Crystal, Symmetry, Functional, V/N [Å^3/atom]
NbMoCr2C2, P4mm, r²SCAN, 11